First-principles data

- elementary step Rh(acac)(CO)₂(ads) → Rh(CO)₂(ads) + acac(ads) on CH₃-precovered Rh(111) (6.4 CH₃/nm²), 1.57 nm² cell, acac: acetylacetonate: RPBE//rev-vdW-DF2 (remark: any barrier to entering the layer is left out; DFT didn't follow the whole path) transition-state energy referenced to the vapour-phase reactant 3.92 eV
- reaction Ru(cymene)(tmm)* → Ru(cyclo[C(C(CH3)2)CHCHC(CH3)CHCH])(tmm)* + H* on Ru(0001) precovered with 7.5 O per nm², 1.59 nm² cell, cymene: p-cymene, tmm: trimethylenemethane: r2SCAN+rVV10//rev-vdW-DF2 (remark: the same calculation in rev-vdW-DF2 missed its lab check on clean surfaces' barriers; the barrier may be too high, as the path starts above the reactants' lowest state; any barrier to entering the layer is left out) transition-state energy referenced to the vapour-phase reactant -0.73 eV
- reaction MoH2(EtCp)2* → MoH2(cyclo[C(CH2CH2)CHCHCHCH])(EtCp)* + H* on Mo(110) precovered with 9.1 O per nm², slab area 1.75 × 10⁻¹⁴ cm² per cell: optB88-vdW//rev-vdW-DF2 (remark: the same calculation in rev-vdW-DF2 missed its lab check on clean surfaces' barriers) transition-state energy referenced to the vapour-phase reactant -2.29 eV, transition-state energy relative to that on the clean surface, both referenced to the gas phase 1.51 eV
- surface reaction IrCl(CO)₃_ads → Ir(CO)₃_ads + Cl_ads on Ir(111) with 3.9 × 10¹⁴ cm⁻² of preadsorbed C₂H₅, slab area 1.03 × 10⁻¹⁴ cm² per cell: RPBE//rev-vdW-DF2 (remark: the saddle has no imaginary mode on a rigid slab) transition-state energy referenced to the vapour-phase reactant 0.35 eV, transition-state energy relative to that on the clean surface, both referenced to the gas phase 1.79 eV
- the reaction SiH2Cl2* → SiH2Cl* + Cl* on Si-terminated Mo3Si(110) precovered with 14.8 F per nm², 1.35 nm² cell: rev-vdW-DF2 (remark: this method missed its lab check on clean surfaces' barriers; the layer has a lower arrangement that the search missed; the surface itself rearranges; counts from the reactant's rearranged layer; the top may be too high, as its layer is in a higher form than the reactant's; may include a further rebuilding of the surface) transition-state energy referenced to the vapour-phase reactant 2.02 eV
- the reaction CoCp(CO)2* → CoCp(CO)* + CO* on Co/Si-terminated CoSi(100) precovered with 5.1 I per nm², 1.56 nm² cell: RPBE//rev-vdW-DF2 transition-state energy referenced to the vapour-phase reactant 2.54 eV, transition-state energy relative to that on the clean surface, both referenced to the gas phase 2.80 eV
- reaction NiCp(NO)* → Ni(Cp)* + NO* on Al/Ni-terminated NiAl(110) precovered with 22.4 Ni per nm², slab area 0.94 × 10⁻¹⁴ cm² per cell: optB88-vdW//rev-vdW-DF2 (remark: the same calculation in rev-vdW-DF2 missed its lab check on clean surfaces' barriers; the surface itself rearranges; the layer rearranges into a higher form than its reference, and a lower one may exist) transition-state energy referenced to the vapour-phase reactant -3.27 eV
- elementary step SiH₄* → SiH₃* + H* on the Ni/Si-terminated NiSi(111) surface precovered by 1.9 Me-amd nm⁻², 1.54 nm² cell, Me-amd: N,N'-dimethylacetamidinate: optB88-vdW//rev-vdW-DF2 (remark: the same calculation in rev-vdW-DF2 missed its lab check on clean surfaces' barriers; the search may have missed a lower arrangement of the layer) transition-state energy referenced to the vapour-phase reactant 0.17 eV
- reaction Ti(N(CH3)2)3(Cp)* → Ti(N(CH3)2)3* + (Cp)* on Si-terminated C54-TiSi2(111) precovered with 3.3 N(CH3)2 per nm², slab area 1.82 × 10⁻¹⁴ cm² per cell: RPBE//rev-vdW-DF2 transition-state energy referenced to the vapour-phase reactant 4.30 eV
- reaction Ru(Me-amd)2(CO)2* → Ru(Me-amd)2(CO)* + CO* on Al-terminated RuAl(100) precovered with 14.9 Al per nm², 1.61 nm² cell, Me-amd: N,N'-dimethylacetamidinate: RPBE//rev-vdW-DF2 (remark: the saddle has no imaginary mode on a rigid slab; the surface itself rearranges; the layer is metastable; an earlier saddle may be higher) transition-state energy referenced to the vapour-phase reactant 2.11 eV
- the reaction Co(iPr-amd)2* → Co(iPr-amd)* + iPr-amd* on Si-terminated CoSi2(111) precovered with 4.0 CH3 per nm², 1.49 nm² cell, iPr-amd: N,N'-diisopropylacetamidinate: RPBE//rev-vdW-DF2 (remark: the surface itself rearranges; the program warned about an electronic state; a lower path may have been missed; DFT didn't follow the whole path; may be bound too weakly, as this method favours another spin) transition-state energy referenced to the vapour-phase reactant 4.87 eV